Computed values

Within HSE06 hybrid DFT, SrCdS₂O₈ (space group P3̄m1) is found to have an E_f of -1.86 eV/atom.
Within PET-OMAD-S+D3(BJ) (machine-learned potential), KAlSe₂ (space group I4̄2d) is found to have an E_f of -1.06 eV/atom.
Ta₂Nb₃Ge (space group R3̄m) was studied in DFT (PBEsol) (remark: without LO-TO splitting), where its highest-frequency Γ mode without LO–TO splitting equals 366 cm^-1.
SrCuPF (space group P4/nmm) was studied in DFT (PBEsol), where its E_f equals -1.83 eV/atom.
MgScIrSi (space group F-43m) was studied in TASK, where its electron effective mass m* equals 0.37 m0.
MgYFe₄ (space group F4̄3m) was studied in HSE06 hybrid DFT, where its incompressibility equals 81 GPa.
Ga₃NAs₂ (space group Imm2) was studied in rSCAN, where its near-Fermi-level density of states (DOS, window half-width ≈ 0.2 eV) equals 0.020 states/eV per atom.
Within DFT-LDA, In₂AlBAs₄ (space group Amm2) is found to have an atomic volume of 22.3 Å3/atom.
BaNi (space group P6₃/mmc) was studied in DFT (PBEsol) (remark: without LO-TO splitting), where its highest-frequency Γ mode without LO–TO splitting equals 271 cm^-1.
Ta₃S (space group Pm3̄n) was studied in HSE06 hybrid DFT, where its E_f equals 0.01 eV/atom.
Within Tersoff (force field), B4 ZnO (applied [11̄00]–[112̄0] shear of +3%) is found to have a strain energy Es of 1.525 meV per atom and a shear stress component of 1.322 GPa.
Within r2SCAN0, Ba₂Ca₂As₂O (space group I4/mmm) is found to have an atomic volume of 26.8 Å3/atom.